EAM (force field) predicts that Co$_4$Pd$_3$Pt (I4/mmm) has a Voigt–Reuss–Hill shear modulus of 65.42 GPa, an aggregate Young's modulus Y (VRH) of 178.0 GPa, a maximum zone-centre vibrational frequency of the computational cell of 267.7 1/cm, a polycrystalline Poisson's ratio ν (Hill average) of 0.360, a polycrystalline longitudinal sound velocity of 5.005 km/s and a shear sound speed (polycrystalline) of 2.339 km/s.